Simulation summary

the study of adsorption in HSE06+D4 (starting from r2SCAN's structures) gives a (001) slab of scheelite ZrGeO4 a CO adsorption energy (HSE06+D4) of -0.72 eV.
the study of adsorption in HSE06+D4 (starting from r2SCAN's structures) predicts that the (10-10) surface of La3BeInS7 (P63) (slab: large) has a CO adsorption energy (HSE06+D4) of -0.46 eV.
the study of adsorption in HSE06+D4 (starting from r2SCAN's structures) gives the (001) surface of RbZn4As3 (P4/mmm) a CO adsorption energy (HSE06+D4) of -0.29 eV.
the study of adsorption in HSE06+D4 (starting from r2SCAN's structures) gives a (010) slab of Mn2Sb3O6Cl (#13) a CO adsorption energy (HSE06+D4) of -0.06 eV.
the study of adsorption in HSE06+D4 (starting from r2SCAN's structures) gives a (211) slab of Gd2Zr2O7 (#227) a CO adsorption energy (HSE06+D4) of -0.56 eV.
the study of adsorption in HSE06+D4 (starting from r2SCAN's structures) gives the (110) surface of Ti2MoZn (Fm-3m) a CO adsorption energy (HSE06+D4) of -2.876 eV.
the study of adsorption in HSE06+D4 (starting from r2SCAN's structures) gives a (110) slab of chalcopyrite BeSnP2 a CO adsorption energy (HSE06+D4) of -0.75 eV.
the study of adsorption in HSE06+D4 (starting from r2SCAN's structures) predicts that the (100) surface of YCuTe2 (P2/m) has a CO adsorption energy (HSE06+D4) of -0.55 eV.
the study of adsorption in HSE06+D4 (starting from r2SCAN's structures) gives the (100) surface of Ag8GeS6 (Pna21) a CO adsorption energy (HSE06+D4) of -0.37 eV.
the study of adsorption in HSE06+D4 (starting from r2SCAN+rVV10's structures) predicts that the (010) surface of MgHg2Te3 (Cc) has a CO adsorption energy (HSE06+D4) of -0.51 eV.
the study of adsorption in HSE06+D4 (starting from r2SCAN+rVV10's structures) gives the (001) surface of BiScSe3 (Pnma) (slab: large) a CO adsorption energy (HSE06+D4) of -0.21 eV.
the study of adsorption in HSE06+D4 (starting from r2SCAN+rVV10's structures) predicts that the (11-20) surface of Bi4Te3S3 (R3m) has a CO adsorption energy (HSE06+D4) of -0.29 eV.
the study of adsorption in HSE06+D4 (starting from r2SCAN's structures) predicts that a (10-1) slab of Sr2CaMoO6 (#14) has a CO adsorption energy (HSE06+D4) of -1.51 eV.
the study of adsorption in HSE06+D4 (starting from r2SCAN's structures) gives the (010) surface of CuGeSiP3 (Cm) a CO adsorption energy (HSE06+D4) of -0.62 eV.
the study of adsorption in HSE06+D4 (starting from r2SCAN's structures) predicts that a (130) slab of Hf4ZrN6 (#63) has a CO adsorption energy (HSE06+D4) of -1.712 eV.
the study of adsorption in HSE06+D4 (starting from r2SCAN's structures) gives a (111) slab of cuprite (Cu2O) a CO adsorption energy (HSE06+D4) of -1.46 eV.